DFT results

At the MS-B86bl level, RuO2 (space group P42/mnm) (+1% biaxial strain in the (110) plane, other dimensions held) shows an electronic DOS in a window of about ±0.2 eV centered on the Fermi energy of 0.498 states/eV per atom, a strain energy of 4.081 meV atom⁻¹ and an average in-plane normal stress (+ tensile, − compressive) of 6.726 GPa.
According to TASK, ordered TiSbTe$_{0.5}$Se$_{0.5}$ (space group Imm2) (pressure: 1.5 GPa) has an electronic DOS in a window of about ±0.2 eV centered on the Fermi energy of 0.177 states/eV per atom.
At the r²SCAN+rVV10 level, TiSnPtTe$_{6}$ (space group Cm) (biaxially strained by -3.6% in the (010) plane) shows an electronic DOS in a window of about ±0.2 eV centered on the Fermi energy of 0.191 states/eV per atom and an average in-plane normal stress (+ tensile, − compressive) of -2.460 GPa.
According to r2SCAN, MoPt$_{3}$ (space group Pm-3m) (biaxially strained by -0.75% in the (001) plane) has an electronic DOS in a window of about ±0.2 eV centered on the Fermi energy of 0.698 states/eV per atom, an average v$_{F}$ of 3.768 10⁵ m/s, a spin polarization ratio near the Fermi energy of 68.73 %, a highest spin magnetic moment among all atomic sites of 1.672 μ_B, a strain energy of 1.938 meV atom⁻¹ and an average in-plane normal stress (+ tensile, − compressive) of -2.554 GPa.
At the HSE06 level, Ru3Ni3Ge2Si2 (space group Cm) (-0.5% biaxial strain in the (010) plane) shows an electronic DOS in a window of about ±0.2 eV centered on the Fermi energy of 0.359 states/eV per atom, a strain energy of 0.507 meV atom⁻¹ and an average in-plane normal stress (+ tensile, − compressive) of -1.098 GPa.
At the PBEsol level, HfZr2Rh3 (space group Immm) (-1.5% biaxial strain in the (001) plane) shows an electronic DOS in a window of about ±0.2 eV centered on the Fermi energy of 0.409 states/eV per atom, a strain energy of 7.846 meV atom⁻¹ and an average in-plane normal stress (+ tensile, − compressive) of -4.839 GPa.
At the PBEsol level, Ag$_{7}$Pt (space group C2/m) shows an electronic DOS in a window of about ±0.2 eV centered on the Fermi energy of 0.306 states/eV per atom, a Hill-averaged shear modulus G$_{H}$ of 39.24 GPa, a modulus of elasticity (Hill average) of 107.3 GPa, a VRH Poisson's ratio of 0.367, a polycrystalline longitudinal elastic wave velocity v$_{l}$ of 3.940 km s⁻¹ and a polycrystalline transverse sound velocity of 1.805 km s⁻¹.
At the OFR2 level, Zr$_{2}$TiSi$_{2}$ (space group P4/mbm) shows an electronic DOS in a window of about ±0.2 eV centered on the Fermi energy of 0.981 states/eV per atom.